Simulation summary

bare Ru(0001) versus amorphous HfO2 with 6.7 OH per nm², initial uptake of tetrakis(dimethylamido)hafnium after the inhibitor butylamine (100 Pa; a full layer wherever it stays), precursor at 10 Pa
functional: transition-state theory on r²SCAN+rVV10 (no better than guessing on published processes)
remark: this method missed its lab check on sticking probabilities; first steps on ideal surfaces, not a film's selectivity; one patch of a glass that a learned potential made; this approach missed its lab check on selectivity; uptake on Ru(0001) may be too high
log10[uptake rate on Ru(0001) / uptake rate on HfO2] at 150 °C: -10.5